First-principles data

Within r2SCAN+U+rVV10, rhombohedral Rb₃NaMnCl₆ (No. 166) is found to have a computed band gap E_g of 4.11 eV. Within r2SCAN+rVV10, monoclinic Sr₂Ag₂US₆ (No. 12) is found to have a computed band gap E_g of 0.47 eV. orthorhombic Na₃VO₂S₂ (No. 61) was studied in HSE06, where its computed band gap E_g equals 3.38 eV. Cs3U2O6(AsO4) (C2/c) was studied in r2SCAN, where its computed band gap E_g equals 2.55 eV. Within HSE06, tetragonal Rb₂PbP₄O₁₂ (No. 82) is found to have a computed band gap E_g of 6.58 eV. Within HSE06, trigonal ScPaGeO₆ (No. 163) is found to have a computed band gap E_g of 4.71 eV. monoclinic Pb₂Cu₂Cl₇ (No. 12) was studied in HSE06, where its computed band gap E_g equals 1.03 eV. Within HSE06, trigonal CaNpTiO₆ (No. 163) is found to have a computed band gap E_g of 3.60 eV. trigonal NaAgRuF₆ (No. 163) was studied in HSE06, where its computed band gap E_g equals 2.07 eV. Rb2Sc2NpSe6 (C2/m) was studied in HSE06, where its computed band gap E_g equals 2.29 eV. Within r2SCAN+U, trigonal SrCoIrO₆ (No. 149) is found to have a computed band gap E_g of 0.00 eV. Within HSE06, V3O7 (I4/mmm) is found to have a computed band gap E_g of 0.00 eV. AlCrCl6 (C2) was studied in HSE06, where its computed band gap E_g equals 3.98 eV. trigonal Ac₂H₂TeSe (No. 164) was studied in HSE06, where its computed band gap E_g equals 2.90 eV. SrEu2I6 (P-31m) was studied in HSE06, where its computed band gap E_g equals 3.35 eV. Within HSE06, triclinic C₁₁H₁₇F₃N₂O₂ (No. 2) is found to have a computed band gap E_g of 4.04 eV. triclinic Na₃Ga(PO₄)₂ (No. 2) was studied in r2SCAN, where its computed band gap E_g equals 5.04 eV. Within HSE06, orthorhombic LaY₄S₆ (No. 63) is found to have a computed band gap E_g of 0.00 eV. monoclinic Ba₆IrTe₂I₃ (No. 12) was studied in HSE06, where its computed band gap E_g equals 0.00 eV. triclinic C₁₆H₁₂Br₂CuN₂O₂ (No. 2) was studied in HSE06, where its computed band gap E_g equals 2.78 eV. Within HSE06, monoclinic CsGeICl₂ (No. 8) is found to have a computed band gap E_g of 1.41 eV. Within HSE06, cubic La₇ScAl₈O₂₄ (No. 221) is found to have a computed band gap E_g of 4.13 eV. tetragonal YAsSe (No. 129) was studied in HSE06, where its computed band gap E_g equals 0.00 eV. rhombohedral CaV(CO₃)₂ (No. 148) was studied in HSE06, where its computed band gap E_g equals 3.80 eV.